## Cr₈N (P4₂/mnm)
GGA-PBEsol results
density of states within about 0.4 eV of the Fermi level: 0.978 states/eV per atom
shear modulus (Hill average): 121.3 GPa
Young's modulus (Hill average): 318.4 GPa
elastic constant C11: 434.4 GPa
elastic constant C12: 237.8 GPa
elastic constant C13: 178.6 GPa